Q: What does r2SCAN+rVV10 give for a (101) slab of Hg4TeSeS2 (space group I-42m) (terminated by half a plane of Te over Hg)?
A: The surface energy is 0.3 J/m2.